Simulation summary

According to DFT (PBEsol), AlGa3N3Sb in P3m1 has a density of states within about 0.2 eV of the Fermi level of 0.155 states/eV per atom.
At the PBE0@PBE level, BaPb2As2O8 in P1 (+2% biaxial strain in the (010) plane, other dimensions held) shows a calculated band gap of 5.44 eV.
At the MACE-MPA-0 (machine-learned potential) level, Nb2W in Fmmm shows a formation energy of 0.00 eV per atom.
At the DFT (r2SCAN) level, Bi6Nb5Ta in Cm (lattice fixed to that of TaNb5Sb6) shows a mean distance to the nearest neighbour of 2.804 Å and a mean distance from the Bi site to its 6 nearest neighbours of 2.805 Å.